DFT results

Task: estimate the SCAN+rVV10 result for the (100) surface plane of tetragonal SrMnSb₂ (space group P4/nmm) (8.7 Å thin film) (remark: not the ground state).
Answer: magnetic moment per atom 0.82 Bohr magnetons per atom

Q: What does hybrid DFT (HSE06) give for a (001) film of Fe5Ni6Ge (about 10 Å thick (on the ordered crystal's own axes))?
A: The magnetic moment per atom is 1.58 Bohr magnetons per atom.

Q: What does rVV10+SOC give for NpSe3 (space group P21/m)?
A: The magnetic moment per atom is 0.69 Bohr magnetons per atom.

Q: What does HSEsol give for the (110) surface plane of tetragonal IrRhCoAl₃ (space group P4mm) (4.2 Å thin film)?
A: The magnetic moment per atom is 0.25 Bohr magnetons per atom.

Q: What does hybrid DFT (HSE06) give for the (100) surface plane of tetragonal Rb₄IrO₄ (space group I4/m) (16.3 Å thin film) (remark: not the ground state)?
A: The magnetic moment per atom is 0.33 Bohr magnetons per atom.

Task: estimate the SOGGA11 result for monoclinic CoNiAl₅ (space group Cm).
Answer: magnetic moment per atom 0.06 Bohr magnetons per atom

Q: What does DFT (r2SCAN) give for Cd4MnS4Se (space group I-4)?
A: The magnetic moment per atom is 0.50 Bohr magnetons per atom.

Q: What does DFT (r2SCAN) give for CePd2Al2In6 (space group C2/m)?
A: The magnetic moment per atom is 0.10 Bohr magnetons per atom.

Task: estimate the DFT (LDA) result for the (110) surface plane of cubic Cs₂NaTiCl₆ (space group Fm-3m) (10.9 Å thin film).
Answer: magnetic moment per atom 0.10 Bohr magnetons per atom

Task: estimate the hybrid DFT (HSE06) result for rhombohedral Fe₅Al₂ (space group R-3m).
Answer: magnetic moment per atom 1.90 Bohr magnetons per atom

Task: estimate the DFT (r2SCAN) result for orthorhombic Rh₃Co₄Ti (space group Pmm2) (remark: doubtful).
Answer: magnetic moment per atom 0.88 Bohr magnetons per atom

In the lab, Mn3Ge (D0_22, I4/mmm) shows a saturation moment per atom of 0.23 μB (298 K, composition Mn3.4Ge).
Q: What does DFT-PBEsol give for cubic Mn₃Ge (space group Pm-3n)?
A: The magnetic moment per atom is 0.54 Bohr magnetons per atom.

Task: estimate the hybrid DFT (HSE06) result for the (110) surface of ZrRuFeSn (space group F-43m) (4.4 Å film).
Answer: magnetic moment per atom 0.52 Bohr magnetons per atom

Task: estimate the DFT (LDA) result for the (111) surface of EuTl3 (space group Pm-3m) (8.2 Å film).
Answer: magnetic moment per atom 1.77 Bohr magnetons per atom

Q: What does DFT-PBEsol give for the (100) surface plane of tetragonal Fe₂CoPt (space group I-4m2) (5.4 Å thin film)?
A: The magnetic moment per atom is 1.97 Bohr magnetons per atom.

Q: What does hybrid DFT (HSE06) give for orthorhombic Fe₄PdNi₅ (space group Pmmm)?
A: The magnetic moment per atom is 1.64 Bohr magnetons per atom.

Task: estimate the DFT-PBEsol result for orthorhombic FePt₃Cu₂ (space group Cmmm).
Answer: magnetic moment per atom 0.66 Bohr magnetons per atom

Q: What does r²SCAN+rVV10 give for the (100) surface of Sc4FeCo3 (space group I4/mmm) (4.3 Å film)?
A: The magnetic moment per atom is 0.35 Bohr magnetons per atom.

Q: What does DFT (r2SCAN) give for the (110) surface of NbCoNiAl (space group F-43m) (8.3 Å film)?
A: The magnetic moment per atom is 0.27 Bohr magnetons per atom.

Q: What does hybrid DFT (HSE06) give for Cu4CoSnSiS7 (space group P1) (remark: not the ground state)?
A: The magnetic moment per atom is 0.21 Bohr magnetons per atom.

Q: What does DFT-PBEsol give for MgNi3PdAg4 (space group Imm2)?
A: The magnetic moment per atom is 0.05 Bohr magnetons per atom.

Task: estimate the hybrid DFT (HSE06) result for the (010) surface of Pb2FeBiO6 (space group C2/m) (11.3 Å film) (remark: not the ground state).
Answer: magnetic moment per atom 0.30 Bohr magnetons per atom

Task: estimate the r²SCAN+rVV10 result for hexagonal CsNiBr₃ (space group P6₃/mmc).
Answer: magnetic moment per atom 0.40 Bohr magnetons per atom

Task: estimate the HSEsol result for a two-dimensional (2D) nanosheet of CrCl₃.
Answer: magnetic moment per atom 0.75 Bohr magnetons per atom